First-principles data

Task: estimate the PBEsol result for a S_Sb center in ordered In0.5Al0.5P0.5Sb0.5 [R3m, #160] (1 in every 7 substituted) (remark: doubtful: it includes the strain energy of another functional's geometry).
Answer: substitutional energy -1.22 eV

Q: What does AM05 give for Na3Li3ZnGa2 [Cm, #8]?
A: The average DOS within approximately ±0.4 eV of the Fermi level is 0.403 states/eV per atom.

Measurements on bulk CrTe (B8_1 (NiAs type), P63/mmc) find a band gap of 0 eV (metallic, no gap).
Task: estimate the revPBE result for NiAs-type CrTe(10-10) surface (14.0 Å thin film).
Answer: calculated band gap 0.00 eV

Task: estimate the PBEsol result for the (11-20) surface of MgZnTe2 [R3m] (4.4 Å film).
Answer: surface energy per unit area 0.29 J/m2